DFT results

r2SCAN+U run on RuV₂O₆ (P2₁/c) finished: average volume per atom = 10.1 Å³ per atom
r²SCAN run on Ti₄CrC₃ (Pbcm) finished: net spin moment = 0.00 μB per atom
r²SCAN run on RhCuZn₂(331) (Fm3̄m) finished: E_vac − EF = 4.59 eV
r2SCAN+rVV10 run on CuCoAuSe₃ (Pca2₁) (remark: the magnetic order is undecided) finished: maximum local magnetic moment = 1.10 μ_B, μ0M = 0.08 T, absolute spin polarisation at the Fermi level = 26 %, energy gain of the FM state over the most stable alternative spin configuration = 0.0 meV per magnetic atom
r²SCAN run on Ba₄Mn₂TiSbO₁₁ (I4₁md) finished: net spin moment = 0.00 μB per atom
r2SCAN+U run on La₂Cu₂O₅ (Pbam) finished: net magnetic moment per magnetic atom with unconstrained spin directions = 0.00 μ_B
r²SCAN run on K₃SnTe₃ (C2/m) finished: shear modulus = 8 GPa, Young's modulus = 20 GPa
HSE06+D3 run on CoIr₂S₅ (P2₁/m) finished: net spin moment = 0.00 μB per atom
r2SCAN+U run on Ni₃VO₅ (P1̄) finished: ρ_calc = 5.70 g/cm^3, E_hull (compound itself excluded from the hull) = 28 meV per atom
r²SCAN run on MnGeO₄ (Pmmm) finished: average volume per atom = 9.3 Å³ per atom
DD-r2SCANH run on AlPO₄ (C2/m) finished: theoretical bandgap = 10.18 eV; vs measured: AlPO4 (phase not stated): optical gap 8.1 eV
r²SCAN run on SmAuAl₃ (I4mm) (remark: 4f moments left out) finished: net spin moment = 0.00 μB per atom
r²SCAN run on FeRhAl2 (P4/mmm) finished: shear modulus = 99 GPa, Young's modulus = 248 GPa
r2SCAN+U run on SrLa₂CoO₆ (C2/m) finished: average volume per atom = 14.4 Å³ per atom
diffusion Monte Carlo on cohesion (with LDA's fixed nodes, against r2SCAN) run on NaSrI₃ (R3̄) finished: diffusion Monte Carlo correction to the cohesive energy = 0.06 eV/atom
r2SCAN+U+rVV10 run on Ta₂VO₇ (C2/c) finished: ρ_calc = 7.84 g/cm^3, E_hull (compound itself excluded from the hull) = 33 meV per atom
r²SCAN run on YAlB₄ (Cmmm) finished: shear modulus = 159 GPa, Young's modulus = 369 GPa
r²SCAN run on ZrTi₂NbVN₅ (R3m) finished: net spin moment = 0.00 μB per atom
r²SCAN run on FeRuRhSn (F4̄3m) finished: ρ_calc = 10.54 g/cm^3, E_hull (compound itself excluded from the hull) = -1 meV per atom, crystal binding energy relative to isolated atoms = 5.17 eV/atom, density of states at the Fermi energy = 0.52 per eV per atom
r²SCAN run on CdGa₂O₂ (C2/m) finished: average volume per atom = 15.7 Å³ per atom
r2SCAN+rVV10 run on TiMnAuP (P4/mmm) finished: formation energy from the elements = -0.49 eV/atom
r²SCAN run on YFe4Si2 (Pnnm), (121) surface finished: E_vac − EF = 4.09 eV
r2SCAN+rVV10 run on Nb₃InBi (P6̄m2) finished: theoretical bandgap = 0.00 eV
r²SCAN run on Sc2FeRh4SiB2 (P4/mbm) finished: average volume per atom = 12.3 Å³ per atom